| crystal | space group | case | theory | result |
|---|---|---|---|---|
| (100)-oriented AlGa2As3 surface | Imm2 | 10.2 Å slab | GGA-PBE | ionization potential 5.05 eV |
| (10-10)-oriented hexagonal close-packed Ru surface | - | 7.1 Å slab | GGA-PBE | density of states within about 0.2 eV of the Fermi level 1.462 states/eV per atom |
| sapphire (Al2O3) | - | Ti(Al) center, 1/16 substitution | r²SCAN | lattice constant a 4.786 Å; lattice constant c 13.06 Å; mean distance from the doped site to its 6 nearest neighbours 2.021 Å; change in volume per atom 1.802 % |
| (001)-oriented MnP-type PdSi surface | Pnma | 9.1 Å slab | optB88-vdW | surface energy 1.66 J/m² |